{"formula": "Sc-doped BaTiO3 perovskite with 1 Sc on Ti sites and 1 interstitial hydrogen per 8 f.u.", "case": "zero-stress geometry in P1, lowest-energy atomic arrangement found, axes chosen so that apc ≤ bpc ≤ cpc", "xc": "r2SCAN+rVV10", "remark": "not checked against measurements; the cell is polar, so this may be a frozen ferroelectric's response; includes local shifts around the defects", "ionic polarization calculated from formal charges [μC cm⁻²]": 17.1}
{"formula": "perovskite CaTiO3 with 1 La for Ca and 1 K for Ca in 8 formula units", "case": "lowest arrangement found, stress-free, space group R3, pseudocubic axes a ≤ b ≤ c", "xc": "DFT-LDA", "remark": "not checked against measurements; the perovskite cell's tilts and polarity may come from its cation order; the cell is polar, so this may be a frozen ferroelectric's response; includes local shifts around the defects", "ionic polarization calculated from formal charges [μC cm⁻²]": 25.3}